tetragonal AlGaSrSe4 in P4/nbm by DFT-HSE06 -> K0 31 GPa
BaRu2Sn2 in I4/mmm by SevenNet-l3i5 (machine-learned potential) -> K0 80 GPa
PbF2 in Fm-3m by PET-OMAD-S (machine-learned potential) -> K0 68 GPa [experimental value: bulk modulus = 60.7 GPa (β)]
orthorhombic SnSi3O8 in Pmmm by PET-OMat-S (machine-learned potential) -> K0 233 GPa